1. wurtzite GaN in P6_3mc, Cd_Ga-In_Ga associate, charge 0, spin 1/2, about Cs symmetry, nucleus: Ga with 4 N at 1.93 to 1.95 Å, 1.95 Å from the atom with the most spin, mean of 2 alike: HSE06 hybrid DFT quadrupole coupling eQVzz/h of ⁶⁹Ga 14.1 MHz, field-gradient asymmetry η 0.05, net spin on the atom (in its Voronoi cell) -0.005 electrons, net s spin on the atom (in its PAW sphere) -0.005 electrons, net p spin on the atom (in its PAW sphere) -0.007 electrons, net d spin on the atom (in its PAW sphere) 0.007 electrons